Computed values

At the RPBE//rev-vdW-DF2 level, the reaction Ni(CH2CHCH2)(Cp)* + H* → Ni(Cp)* + CH3CHCH2* on Al-terminated NiAl(100) (remark: this method puts whole depositions too far uphill) shows a ΔEr (each adsorbed species calculated separately) of -1.55 eV.
At the HSE06 ΔSCF on r2SCAN+rVV10 geometries level, a C atom (bonded to 3 H and Si; C-Si 1.85 Å) of intact adsorbed SiMe2Cl2 on hydroxylated monoclinic HfO2(-111), with 2.3 terminal OH and 2.3 bridging OH per nm² (coverage 0.76 per nm²) (remark: not checked against measurements; partly dissociated, with a bond stretched by over 18%; at best metastable, as a reacted form is lower) shows a core-level C 1s binding-energy shift (relative to C bonded to 3 H and Si in gaseous SiMe2Cl2) of -1.21 eV.
At the rev-vdW-DF2 level, the reaction Al(N(CH3)2)3* → Al(N(CH3)2)2* + N(CH3)2* on Al-terminated θ-CuAl2(001) precovered with 2.2 Me-amd per nm² (1.83 nm² cell, Me-amd: N,N'-dimethylacetamidinate) (remark: the layer has a lower arrangement that the search missed; the layer rearranges into a higher form than its reference, and a lower one may exist) shows a breaking Al-N bond distance at the TS of 3.13 Å, an abs(ν_imag) at the TS, rigid slab of 162 cm⁻¹, a q_ads(TS), net Bader charge of -1.46 e and a ZPE difference between transition state and initial state of -0.04 eV.
According to r2SCAN, a Zn atom (neighbours O at 1.99, 2.03, 2.06 and 2.08 Å; H at 1.73 Å; nearest metal In at 2.93 Å; 1.73 Å from the defect) at an O vacancy with one H 2.7 Å away (charge -1; as H on metal; the missing O was bonded to 1 In and 2 Zn; the metals nearest to the vacant site are Zn at 1.2 Å, Zn at 1.8 Å, In at 2.3 Å, Ga at 2.9 Å and Ga at 2.9 Å) in InGaZnO₄ in the amorphous state (remark: not checked against measurements; a learned potential made the glass; metals trap two of the electrons, and in HSE06 such forms are almost never as stable as charge +1; without the cell's charged background, about 0.2 eV higher per unit of positive charge; with the core hole its sign may differ) has a Zn 1s binding energy shift in the initial-state approximation, relative to the Zn mean in the pristine film of 0.13 eV and an initial-state ΔBE(Zn 1s) vs. the same atom without the defect of 0.02 eV.
At the HISS level, the V_O+H complex in a-InMgO with In:Mg = 5:1 (mean over sites) (remark: a learned potential made the glass; not checked against measurements; in r2SCAN it would probably ionise first at some sites) shows a lowest single-jump barrier, M–H → M′–H, charge +1 of 1.27 eV.
At the r2SCAN+rVV10 level, the reaction Ti(OiPr)4 → Ti(OiPr)3* + OiPr* (dissociative adsorption) on bare monoclinic ZrO2(-111) (1.33 nm² cell) (remark: the saddle covers only a later part of the step) shows an outward dipole moment of the cell at the transition state relative to the unreacted surface of 0.67 e Å.
At the LDA on PBEsol geometries level, randomly distributed substitutional W on Ru sites in Ru (ruthenium metal) [P6₃/mmc, hexagonal] (12.0 per 100 lattice sites) shows a density of states at the Fermi level of 0.77 states/(eV atom).
At the r2SCAN + harmonic transition-state theory level, an O vacancy in the interfacial region of orthorhombic Hf₀.₅Zr₀.₅O₂(100) on amorphous Al₂O₃ (0.8 Å into the orthorhombic Hf0.5Zr0.5O2 from interface 1, total charge 0, reaction: the O vacancy + H2 → 2 H on its cations) (remark: one path at one site in one model; the bonds that change differ from those named; a carrier stays in the bands, so the reacting atoms have another charge; only H's modes are counted; no tunnelling; not checked against measurements) shows a reverse H/D kinetic isotope effect at 125 °C of 3.5 and a reverse H/D kinetic isotope effect at 400 °C of 2.2.
According to optB86b-vdW on r2SCAN geometries, vacancy-mediated Co diffusion in NiSi₂ (nickel disilicide) [Fm3̄m, cubic] (starting from Co on Si's site and a vacancy of Si, whose lowest pair has Co moved to Ni's site, rich limits set by the pure elements or spontaneous vacancies, ignoring other compounds) (remark: the same calculation in r2SCAN missed its lab check; an upper bound; diffusion in real samples may be far faster) has a Ni-rich activation energy for diffusion via equilibrium vacancies of 1.61 eV and a Si-rich activation energy for diffusion via equilibrium vacancies of 2.10 eV.
According to HSE06, substitutional Co on the Al site in rhombohedral perovskite LAO (net spin 2 μB at charge 0 and 3 μB at charge -1, in a metastable form at charge 0) (remark: a lower electronic state was found; such energies were too low in their lab check) has a vertical optical emission energy, conduction band to defect, charge 0 before capture of 2.16 eV, a vertical absorption energy for exciting an electron from the defect at charge -1 to the conduction band of 4.58 eV, a vertical photoluminescence energy for hole capture at charge -1 of 0.88 eV and a vertical absorption energy for exciting a valence band electron to the defect at charge 0 of 3.31 eV.
According to HSE06, a complex of substitutional Al on the Si site and substitutional Mg on the Si site in beta-silicon nitride (charge 0, spin 1/2, about C1 symmetry, nucleus: N with 3 Si at 1.72 to 1.74 Å, 2.75 Å from the atom with the most spin, mean of 2 alike) has a smallest-magnitude principal value of the ¹⁴N hyperfine tensor of 0.66 MHz, a ¹⁴N A-tensor eigenvalue of intermediate magnitude of 0.77 MHz, a largest-magnitude principal value of the ¹⁴N hyperfine tensor of 5.62 MHz and a core-polarization contribution to the ¹⁴N isotropic hyperfine coupling constant of -1.51 MHz.
According to r2SCAN ΔSCF, an added Si atom (bonded to 4 O at 1.62 to 1.66 Å; 3.2 Å into the orthorhombic Hf0.5Zr0.5O2 from the electrode's outer plane that the polarization points away from) at Si on Zr's site (3.2 Å into the orthorhombic Hf0.5Zr0.5O2 from the electrode's outer plane that the polarization points away from) in a stack of TiN(111)/o-Hf₀.₅Zr₀.₅O₂/TiN(111) heterostructure with extra O at an areal density of 5.6 nm⁻² (remark: atoms' shifts narrowly missed their lab check; one small model of the interface; the oxide has a head-to-head domain wall; the oxide's binding energies are probably too high) has a Si 2p core-electron binding energy (CEBE) from the Fermi level, with one-line calibration to experiment of 103.39 eV.